compound & space group & system & theory & volume [Å³ per atom] \\
\hline
BaCo$_{6}$As$_{2}$ & P4/mmm & (001)-plane biaxial strain: +1.6% & DFT (PBEsol) & 15.0 \\